DFT results

formula & symmetry & method & compression modulus [GPa] \\
\hline
CoFe$_2$Ge$_8$Ni & No. 71 & DFT (PBEsol) & 121 \\
Ag$_4$Au & No. 139 & EAM (force field) & 110 \\